{"formula": "C2HgN2Te2", "sg": "P21/c", "xc": "BEEF-vdW", "remark": "doubtful", "electron band mass [m₀]": 1.23}
{"formula": "PbSi₄GeC₄", "sg": "No. 8", "xc": "DFT-LDA", "remark": "doubtful: it includes the strain energy of another functional's geometry", "ΔEf [eV per atom]": 0.33}
{"formula": "potassium barium antimonide KBaSb", "sg": "No. 129", "xc": "rVV10", "ΔEf [eV per atom]": -0.71}
{"formula": "BaLa3Pd", "sg": "I4mm", "case": "on the lattice of BaSr3Pd", "xc": "r²SCAN+D3(BJ)-ATM", "density of states within about 0.2 eV of the Fermi energy [states/eV per atom]": 2.115}
{"formula": "intermetallic ScAuCu", "sg": "No. 63", "xc": "r²SCAN", "density of states within about 0.2 eV of the Fermi energy [states/eV per atom]": 0.487, "unscreened plasma energy averaged over polarisation directions [eV]": 4.550, "directionally averaged resistivity–mean free path product [10⁻¹⁶ Ω m²]": 14.62}
{"formula": "intermetallic NbIn₂", "sg": "No. 123", "xc": "GGA-PBEsol", "elastic tensor component C13 [GPa]": 55.16, "elastic tensor component C33 [GPa]": 232.2, "elastic tensor component C44 [GPa]": 37.26, "unscreened plasma energy averaged over polarisation directions [eV]": 4.206, "ab-plane unscreened plasma frequency [eV]": 4.887, "Drude plasma energy ħω_p along the c axis [eV]": 2.305}
{"formula": "intermetallic Sc₄IrZn₃", "sg": "No. 123", "xc": "PET-OMat-S (machine-learned potential)", "elastic tensor component C44 [GPa]": 60.79, "Poisson's ratio (Voigt–Reuss–Hill average)": 0.292, "polycrystalline P-wave velocity [km s⁻¹]": 4.735, "polycrystalline transverse sound velocity [km s⁻¹]": 2.565, "Debye temperature from elastic constants [K]": 324.0}
{"formula": "indium aluminum nitride In₂AlN₃", "sg": "No. 156", "case": "-1.5% [0001] uniaxial strain, lateral dimensions fixed", "xc": "HSE", "calculated bandgap [eV]": 1.47}
{"formula": "NbZrCGe", "sg": "No. 187", "xc": "MACE-MPA-0 (machine-learned potential)", "lowest optical-branch frequency at the BZ center (negative for an imaginary mode) [cm⁻¹]": 75.93}
{"formula": "stannite Cu₂ZnSiTe₄", "xc": "BEEF-vdW", "V/N [Å^3/atom]": 28.0}
{"formula": "CaPdAlGe", "sg": "R3m", "xc": "SCAN+rVV10", "density of states within about 0.2 eV of the Fermi energy [states/eV per atom]": 0.515, "average vF [10⁵ m/s]": 5.144}
{"formula": "Ag₂InGaSSe₃", "sg": "No. 1", "xc": "r²SCAN", "lattice parameter along the a axis [angstrom]": 5.963, "b-axis lattice constant [angstrom]": 6.061, "unit-cell parameter c [angstrom]": 7.045, "calculated density [g/cc]": 5.449, "average nearest-neighbor distance [angstrom]": 2.427}
{"formula": "HgCd₄Se₂Te₃", "sg": "No. 160", "case": "at the lattice parameters of HgZn₄Se₂Te₃", "xc": "r²SCAN", "average nearest-neighbor distance [angstrom]": 2.602, "average Cd-site bond length (4 nearest neighbors) [angstrom]": 2.613}
{"formula": "intermetallic LaCoCd₅", "sg": "No. 123", "case": "at the lattice parameters of LaCoIn₅", "xc": "HSE", "remark": "doubtful: the cells may be in different spin or electronic states, so their differences needn't come from the stated change; without LO-TO splitting", "highest phonon wavenumber at q = 0 (without LO–TO splitting) [cm⁻¹]": 190}
{"formula": "GaAl2P3", "sg": "P3m1", "case": "at 1 GPa", "xc": "r²SCAN", "remark": "without LO-TO splitting", "highest phonon wavenumber at q = 0 (without LO–TO splitting) [cm⁻¹]": 458}
{"formula": "Rh3Cu2In", "sg": "P4/mmm", "xc": "HSE12s", "calculated bandgap [eV]": 0.00}